DFT results

| Crystal | Symmetry | Case | Method | Remark | Effective activation energy at 300 °C of diffusion by the Re interstitial, formation plus migration (along a) [eV] |
|---|---|---|---|---|---|
| Al₆Re | Cmcm, orthorhombic | off-stoichiometric, +0.2 at.% Al | PBEsol + dilute-defect thermodynamics | the same calculation in r2SCAN missed its lab check on diffusion in compounds; a lower path may exist | 4.97 |